Computed values

At the PBEsol level, Sr5Hf4O13 (Cmc2_1, orthorhombic) (remark: not checked against measurements) shows a total (electronic + ionic) dielectric constant (at 0 K) of 26.5.